Calculations on an isolated pair of neutral Ne and Xe atoms (lowest electronic state found, head-on collision, by centre-of-mass energy) with scalar-relativistic LDA (remark: the same calculation in r2SCAN missed its lab check on noble gases' repulsion below 80 eV) yield a closest-approach distance at 1 eV of 2.277 Å, a closest-approach distance at 3 eV of 1.985 Å, a closest-approach distance at 10 eV of 1.623 Å, a closest-approach distance at 30 eV of 1.283 Å, a closest-approach distance at 100 eV of 0.985 Å and a closest-approach distance at 300 eV of 0.750 Å.

With scalar-relativistic CCSD(T), we obtain for a free pair of neutral nitrogen and iron atoms (lowest state identified, atoms colliding head-on, vs. initial relative kinetic energy) (remark: not checked against measurements) a closest-approach distance at 1 eV of 1.249 Å, a closest-approach distance at 3 eV of 1.183 Å, a closest-approach distance at 10 eV of 1.057 Å, a closest-approach distance at 30 eV of 0.895 Å, a closest-approach distance at 100 eV of 0.702 Å and a closest-approach distance at 300 eV of 0.537 Å.

With scalar-relativistic LDA, we obtain for an isolated pair of neutral B and Al atoms (lowest electronic state found, head-on collision, by centre-of-mass energy) (remark: not checked against measurements) a closest-approach distance at 1000 eV of 0.2581 Å and a closest-approach distance at 3000 eV of 0.1387 Å.

Calculations on a free pair of neutral zirconium and lutetium atoms (lowest state identified, atoms colliding head-on, vs. initial relative kinetic energy) with scalar-relativistic MP2 (remark: not checked against measurements; far from CCSD(T), as second order isn't enough) yield a closest-approach distance at 10 eV of 1.636 Å and a closest-approach distance at 30 eV of 1.420 Å.

With scalar-relativistic r²SCAN, we obtain for an isolated pair of neutral O and Hf atoms (lowest electronic state found, head-on collision, by centre-of-mass energy) (remark: not checked against measurements; lacks spin-orbit coupling, which matters here) a closest-approach distance at 1 eV of 1.300 Å, a closest-approach distance at 3 eV of 1.271 Å, a closest-approach distance at 10 eV of 1.192 Å, a closest-approach distance at 30 eV of 1.057 Å and a closest-approach distance at 100 eV of 0.859 Å.

Calculations on a free pair of neutral magnesium and bismuth atoms (lowest state identified, atoms colliding head-on, vs. initial relative kinetic energy) with scalar-relativistic Hartree-Fock (remark: not checked against measurements; lacks spin-orbit coupling, which matters here) yield a closest-approach distance at 1 eV of 2.380 Å, a closest-approach distance at 3 eV of 2.110 Å, a closest-approach distance at 10 eV of 1.731 Å, a closest-approach distance at 30 eV of 1.392 Å and a closest-approach distance at 100 eV of 1.070 Å.

Calculations on a free pair of neutral nickel and lutetium atoms (lowest state identified, atoms colliding head-on, vs. initial relative kinetic energy) with scalar-relativistic MP2 (remark: not checked against measurements; far from CCSD(T), as second order isn't enough) yield a closest-approach distance at 1 eV of 1.572 Å, a closest-approach distance at 3 eV of 1.524 Å and a closest-approach distance at 10 eV of 1.413 Å.

With scalar-relativistic r²SCAN, we obtain for a free pair of neutral calcium and bismuth atoms (lowest state identified, atoms colliding head-on, vs. initial relative kinetic energy) (remark: not checked against measurements; lacks spin-orbit coupling, which matters here) a closest-approach distance at 1 eV of 2.249 Å, a closest-approach distance at 3 eV of 2.076 Å, a closest-approach distance at 10 eV of 1.803 Å, a closest-approach distance at 30 eV of 1.512 Å and a closest-approach distance at 100 eV of 1.187 Å.

With scalar-relativistic MP2, we obtain for a free pair of neutral osmium and bismuth atoms (lowest state identified, atoms colliding head-on, vs. initial relative kinetic energy) (remark: not checked against measurements; lacks spin-orbit coupling, which matters here) a closest-approach distance at 1 eV of 2.011 Å, a closest-approach distance at 3 eV of 1.938 Å and a closest-approach distance at 100 eV of 1.308 Å.

Calculations on a free pair of neutral potassium and ruthenium atoms (lowest state identified, atoms colliding head-on, vs. initial relative kinetic energy) with scalar-relativistic MP2 (remark: not checked against measurements; less sure, as one determinant describes the pair poorly) yield a closest-approach distance at 1 eV of 1.991 Å and a closest-approach distance at 3 eV of 1.752 Å.

With scalar-relativistic CCSD(T), we obtain for an isolated pair of neutral In and La atoms (lowest electronic state found, head-on collision, by centre-of-mass energy) (remark: not checked against measurements) a closest-approach distance at 1 eV of 2.332 Å, a closest-approach distance at 3 eV of 2.160 Å, a closest-approach distance at 10 eV of 1.895 Å, a closest-approach distance at 30 eV of 1.605 Å, a closest-approach distance at 100 eV of 1.271 Å and a closest-approach distance at 300 eV of 1.001 Å.

With scalar-relativistic PBE0, we obtain for a free pair of neutral fluorine and iridium atoms (lowest state identified, atoms colliding head-on, vs. initial relative kinetic energy) (remark: not checked against measurements; lacks spin-orbit coupling, which matters here) a closest-approach distance at 1 eV of 1.428 Å, a closest-approach distance at 3 eV of 1.381 Å, a closest-approach distance at 10 eV of 1.274 Å, a closest-approach distance at 30 eV of 1.122 Å, a closest-approach distance at 100 eV of 0.906 Å and a closest-approach distance at 300 eV of 0.703 Å.